DFT results

crystal, symmetry, case, functional, result
BaCu2O2, I4_1/amd, "ε = +2% along [100], all other strain components zero", DFT-r2SCAN, calculated smallest direct gap 1.625 eV
TiNbGe2Si2, C2, -2.4% uniaxial strain along [010], DFT-r2SCAN, longest distance from Ti to its first shell of neighbours 3.274 Å; mean transverse strain 0.265 %
β-InSe, -, input structure in space group P63/mmc, r2SCAN+D3(BJ), volume 29.7 Å³ per atom
GePbC, Ima2, at p = 9 GPa, r2SCAN+rVV10, density of states within about 0.2 eV of the Fermi level 0.337 states/eV per atom